Simulation summary

With r2SCAN+U, we obtain for TiV9O10 [C2/c] a total magnetic moment per atom of 0.1 μ_B/atom. With r2SCAN+U, we obtain for Al2VO4 [Pnma, orthorhombic] a computed minimum direct band gap of 2.11 eV. With r2SCAN+rVV10, we obtain for ZrB [R-3m] a cell volume per atom of 14 Å³ per atom. With r²SCAN, we obtain for the (100) surface of Ru2PtGa3 [Cmmm] a WF of 4.8 eV. With PBEsol, we obtain for Sc7Hg2B12 [P-3m1, trigonal] a cell volume per atom of 11 Å³ per atom. With r²SCAN, we obtain for Ca3MgHfSi3O12 [Ia-3, cubic] a cell volume per atom of 11 Å³ per atom. With r²SCAN, we obtain for Ir6ZnGa4Al [Immm, orthorhombic] a heat of formation of -0.5 eV atom⁻¹. With r²SCAN, we obtain for BaZr2Ir3Al3 [P4/nmm, tetragonal] a heat of formation of -0.7 eV atom⁻¹. With r2SCAN+U+rVV10, we obtain for PbMn4O9 [C2/m] a computed band gap Eg of 1.7 eV. With r²SCAN, we obtain for V6N5 [Cmmm, orthorhombic] a computed band gap Eg of 0.0 eV. Calculations on BaCa7Mn15BeP16 [Cm, monoclinic] with HSE06 yield a computed band gap Eg of 1.0 eV. Calculations on NdMo6As2Te6 [R-3, rhombohedral] with r²SCAN yield a D_calc of 7.55 g/cc, a decomposition energy (negative if stable) of 96 meV per atom and a density of states at the Fermi energy of 0.34 per eV per atom. With r²SCAN, we obtain for MgWO4 [C2/m, monoclinic] an electron self-trapping energy of 0.98 eV, a self-trapped electron level depth of 2.26 eV and an energy level below the CBM of an electron self-trapped on W of 2.26 eV. Calculations on a (131)-oriented surface of Hf5TiC6 [C2/m, monoclinic] with RPBE (remark: on (131), N next to Hf, H to C and Hf) yield an activation barrier Ea for dissociating gaseous NH3 on the surface, calculated with the RPBE functional of 0.35 eV, a RPBE activation energy for NH3* dissociation of 0.93 eV and a RPBE transition-state energy for NH3 dissociation of 0.35 eV. With r2SCAN+U, we obtain for VO2 [C2/m, monoclinic] a computed band gap Eg of 0.4 eV. When VO2 (monoclinic M1, P21/c) is measured, the optical gap is 0.6 eV (insulating phase). With r²SCAN, we obtain for a (511)-oriented surface of Ba2Ag2ZnO2Se2 [Cmce, orthorhombic] an ionization potential of 3.8 eV.